r2SCAN meta-GGA predicts that ZrScHg6 [P-6m2] has a DOS near EF (about ±0.4 eV) of 0.502 states/eV per atom. DFT (PBEsol) predicts that the point defect Ca_Y in YHfC4 [Pmmm, No. 47] (Ca doping level: 16.7%) has a DOS near EF (about ±0.4 eV) of 0.215 states/eV per atom. r²SCAN+rVV10 predicts that the neutral point defect v_Au in AuSb2GaTe5 [P3m1, No. 156] (36-atom host supercell) has a DOS near EF (about ±0.4 eV) of 0.389 states/eV per atom. r2SCAN meta-GGA predicts that a neutral Pt vacancy (site 1 of 3) in Pt3PdSi4 [Pm] (32-atom cell) has a DOS near EF (about ±0.4 eV) of 0.244 states/eV per atom.